## MgPd5P [P4/mmm], r2SCAN structure
r²SCAN results
⟨vF⟩: 6.58 ×10⁵ m/s

## CaPd5 intermetallic [#191], DFT-r2SCAN optimised crystal structure
LAK results
⟨vF⟩: 4.86 ×10⁵ m/s

## CsCl-type MgRh [Pm-3m], r2SCAN structure
HSE06 results
⟨vF⟩: 9.72 ×10⁵ m/s

## TaCoB2 (tantalum cobalt boride) [#62], after r2SCAN structural relaxation, unit cell with b < a < c
LAK results
⟨vF⟩: 2.38 ×10⁵ m/s

## Lu3Pd2Ga9 [Immm], r2SCAN structure, axes a < b < c
LAK results
⟨vF⟩: 6.49 ×10⁵ m/s

## Y5S7 (yttrium sulfide) [#12], structure optimized with r2SCAN, axes chosen so that a > c > b
PBEsol results
⟨vF⟩: 5.82 ×10⁵ m/s

## Ag3Sb (silver antimonide) [#59], after r2SCAN structural relaxation, unit cell with a < c < b
HSE06 results
⟨vF⟩: 7.24 ×10⁵ m/s

## BaPd2P4 [I4/mmm], r2SCAN structure
PBEsol results
⟨vF⟩: 5.33 ×10⁵ m/s

## TaTe4 (tantalum telluride) [#124], DFT-r2SCAN optimised crystal structure
r²SCAN results
remark: without dispersion, so weakly bound layers or chains may lie too far apart
⟨vF⟩: 5.04 ×10⁵ m/s

## YAg2 intermetallic [#139], DFT-r2SCAN optimised crystal structure
HSE06 results
⟨vF⟩: 8.03 ×10⁵ m/s

## Y2Pd2In intermetallic [#127], DFT-r2SCAN optimised crystal structure
r²SCAN + spin-orbit coupling results
⟨vF⟩: 4.90 ×10⁵ m/s

## MgNi6Si6 (magnesium nickel silicide) [#191], DFT-r2SCAN optimised crystal structure
LAK results
⟨vF⟩: 5.17 ×10⁵ m/s

## Pd5HgP (palladium mercury phosphide) [#123], DFT-r2SCAN optimised crystal structure
HSE06 results
⟨vF⟩: 7.84 ×10⁵ m/s

## HgIn intermetallic [#166], DFT-r2SCAN optimised crystal structure
PBEsol results
⟨vF⟩: 14.1 ×10⁵ m/s

## LuAgSn [P-62m], r2SCAN structure
HSE06 results
⟨vF⟩: 5.65 ×10⁵ m/s

## Cu2HfIn intermetallic [#225], DFT-r2SCAN optimised crystal structure
PBEsol results
⟨vF⟩: 7.49 ×10⁵ m/s

## LuCd3 intermetallic [#63], after r2SCAN structural relaxation, unit cell with c < a < b
LAK results
⟨vF⟩: 8.25 ×10⁵ m/s

## Ta3AlC2 [P63/mmc], r2SCAN structure
HSE06 results
remark: this method found a gap on its coarse mesh, which may be false
⟨vF⟩: 5.67 ×10⁵ m/s

## MgHg2 intermetallic [#139], DFT-r2SCAN optimised crystal structure
HSE06 results
⟨vF⟩: 14.1 ×10⁵ m/s

## Au2TiAl [Fm-3m], r2SCAN structure
HSE06 results
remark: the lattice has imaginary phonons at 295 K in one or more functionals
⟨vF⟩: 7.25 ×10⁵ m/s

## ZrMoGe [Pnma], r2SCAN structure, axes b < a < c
r²SCAN results
⟨vF⟩: 4.16 ×10⁵ m/s

## SrAuSi3 [I4mm], r2SCAN structure
r²SCAN results
⟨vF⟩: 9.79 ×10⁵ m/s

## Li3In2 intermetallic [#166], DFT-r2SCAN optimised crystal structure
r²SCAN + spin-orbit coupling results
⟨vF⟩: 10.3 ×10⁵ m/s

## Cd3In intermetallic [#221], DFT-r2SCAN optimised crystal structure
HSE06 results
remark: the lattice has imaginary phonons at 295 K in one or more functionals
⟨vF⟩: 17.1 ×10⁵ m/s

## NiHg4 intermetallic [#229], DFT-r2SCAN optimised crystal structure
PBEsol results
⟨vF⟩: 6.61 ×10⁵ m/s

## ZrMoP (zirconium molybdenum phosphide) [#189], DFT-r2SCAN optimised crystal structure
HSE06 results
⟨vF⟩: 4.07 ×10⁵ m/s

## Y3Pd2 intermetallic [#148], DFT-r2SCAN optimised crystal structure
PBEsol results
remark: a lower, magnetic state may exist
⟨vF⟩: 1.84 ×10⁵ m/s

## α-WB, DFT-r2SCAN optimised crystal structure
r²SCAN + spin-orbit coupling results
⟨vF⟩: 7.25 ×10⁵ m/s

## BaRu2P2 [I4/mmm], r2SCAN structure
HSE06 results
⟨vF⟩: 6.15 ×10⁵ m/s

## delta′-Al3Li [Pm-3m], r2SCAN structure
PBEsol results
⟨vF⟩: 12.4 ×10⁵ m/s

## TlS (thallium sulfide) [#166], DFT-r2SCAN optimised crystal structure
r²SCAN results
remark: without dispersion, so weakly bound layers or chains may lie too far apart; its Fermi surface is small, so slight doping could change this greatly; it has a gap, or nearly one, in some functional, so may be no metal
⟨vF⟩: 3.72 ×10⁵ m/s

## V3GeN [#63], after r2SCAN structural relaxation, unit cell with a < c < b
r²SCAN + spin-orbit coupling results
remark: a lower, magnetic state may exist
⟨vF⟩: 2.92 ×10⁵ m/s